Simulation summary

Crystal & Case & Functional & Remark & Result \\
\hline
non-crystalline In-Ga oxide of metal composition In:Ga = 1:5 & Ga atom (bonded to 4 O; 2.63 Å from the defect) at interstitial H (charge -1; as H on metal; nearest metals Ga at 1.5 Å, Ga at 2.2 Å, Ga at 2.6 Å, Ga at 3.2 Å and Ga at 3.3 Å) & LAK on r²SCAN geometries & such values missed their lab check; a learned potential made the glass; usually not the lowest form at this charge & quadrupole coupling C_Q of ⁷¹Ga 28.1 MHz \\
non-crystalline Ga-Zn oxide of metal composition Ga:Zn = 1:1 & Ga atom (with a share of the trapped electrons; neighbours O at 1.84 and 1.84 Å; H at 1.79 Å; nearest metal Ga at 2.31 Å; 1.44 Å from the defect) at an O vacancy holding one H (charge -1; as H on metal; the missing O was bonded to 2 Ga and 1 Zn; nearest metals Ga at 1.4 Å, Ga at 2.0 Å, Zn at 2.0 Å, Ga at 3.3 Å and Ga at 3.5 Å) & HSE06 on r²SCAN geometries & such values missed their lab check; a learned potential made the glass; metals trap two of the electrons; includes a lasting rearrangement of the glass; the sign means little, as η is near 1 & quadrupole coupling C_Q of ⁷¹Ga 34.5 MHz; field-gradient asymmetry η 0.97 \\
amorphous Ga2O3 & Ga atom (neighbours O at 1.84, 1.86, 1.90 and 1.93 Å; nearest metal Ga at 2.84 Å; 2.55 Å from the defect) at an O vacancy (charge +2; the missing O was bonded to 3 Ga; nearest metals Ga at 2.3 Å, Ga at 2.3 Å, Ga at 2.5 Å, Ga at 3.1 Å and Ga at 3.1 Å) & LAK on r²SCAN geometries & such values missed their lab check; a learned potential made the glass & quadrupole coupling C_Q of ⁷¹Ga 28.6 MHz; field-gradient asymmetry η 0.49 \\
amorphous In-Ga-Zn-O (In:Ga:Zn = 3:2:1) & Ga atom (bonded to 5 O; 3.01 Å from the defect) at interstitial H (charge -1; as a hydroxyl; nearest metals In at 2.6 Å, Zn at 2.6 Å, In at 2.7 Å, Ga at 2.8 Å and Ga at 3.0 Å) & HSE06 on r²SCAN geometries & such values missed their lab check; a learned potential made the glass; it may ionize in a larger cell; metals trap two of the electrons, and in HSE06 such forms are almost never as stable as charge +1 & quadrupole coupling C_Q of ⁷¹Ga -26.6 MHz \\
amorphous In-Ga-Zn-O (In:Ga:Zn = 4:1:1) & Ga atom (bonded to 4 O; 2.97 Å from the defect) at interstitial H (charge -1; as H on metal; nearest metals In at 1.8 Å, Zn at 2.0 Å, In at 2.6 Å, Ga at 3.0 Å and Ga at 3.2 Å) & HSE06 on r²SCAN geometries & such values missed their lab check; a learned potential made the glass; usually not the lowest form at this charge & quadrupole coupling C_Q of ⁷¹Ga 14.2 MHz \\
a-InGaZnO$_{4}$ obtained at a quenching rate of 3 K ps⁻¹ & Ga atom (bonded to 4 O; 3.58 Å from the defect) at an O vacancy (charge +2; the missing O was bonded to 1 In, 1 Ga and 1 Zn; nearest metals In at 2.1 Å, Ga at 2.4 Å, Zn at 2.7 Å, Ga at 3.6 Å and Ga at 3.7 Å) & LAK on r²SCAN geometries & such values missed their lab check; a learned potential made the glass; includes a lasting rearrangement of the glass; the sign means little, as η is near 1 & quadrupole coupling C_Q of ⁷¹Ga -17.1 MHz \\
amorphous In-Ga-Zn oxide (In:Ga:Zn = 1:3:2) & Ga atom (bonded to 4 O; 3.53 Å from the defect) at an O vacancy with one H 2.2 Å away (charge -1; as H on metal; the missing O was bonded to 3 Ga; the metals nearest to the vacant site are Ga at 1.6 Å, Ga at 1.6 Å, Ga at 2.5 Å, Ga at 3.2 Å and Ga at 3.3 Å) & LAK on r²SCAN geometries & such values missed their lab check; a learned potential made the glass; metals trap two of the electrons, and in HSE06 such forms are almost never as stable as charge +1 & quadrupole coupling C_Q of ⁷¹Ga 17.1 MHz \\
amorphous In-Ga oxide (In:Ga = 2:1) & Ga atom (neighbours O at 1.86, 1.91, 1.91 and 2.00 Å; H at 1.77 Å; nearest metal In at 3.01 Å; 1.77 Å from the defect) at an O vacancy holding two H (charge 0; as two H on metals; the missing O was bonded to 1 In and 2 Ga; nearest metals Ga at 2.0 Å, Ga at 2.1 Å, In at 2.4 Å, In at 2.9 Å and Ga at 3.6 Å) & LAK on r²SCAN geometries & such values missed their lab check; a learned potential made the glass; the sign means little, as η is near 1 & quadrupole coupling C_Q of ⁷¹Ga 7.1 MHz; field-gradient asymmetry η 0.85 \\